First-principles data

Formula  System  Functional  Remark  Lower bound on the transition state's imaginary frequency [cm-1]
α-cristobalite SiO2(101) with 4.9 F per nm²  etch step (*O)2SiF2 + HF(g) + HF(g) → (*O)SiF3 + *OH + HF(g) (HF breaking the Si-O back bond, with a second HF as the proton's relay; once the site has reacted with 1 HF), 1.63 nm² cell  r²SCAN+rVV10  -  481
Si(111), with one H on each top Si atom  etch step (*Si)GeH3 + H2O(g) → *SiH + GeH3(OH)(g) (H2O breaking the last Ge-Si back bond), 1.15 nm² cell  r²SCAN+rVV10  so low a frequency is only rough  142